Simulation summary

crystal & space group & functional & average of the 6 shortest interatomic distances from the Sr site [Å] \\
\hline
SrSnO3 & #12 & r2SCAN & 2.535 \\
SrPb2SnTe4 & #10 & r2SCAN & 3.299 \\
SrLa2TiO6 & #12 & HSE06 & 2.436 \\